crystal; symmetry; system; theory; E_surf [J/m2]
(11-20) rhombohedral NiAl surface; R-3m; film 5.4 angstroms in thickness; EAM (force field); 1.7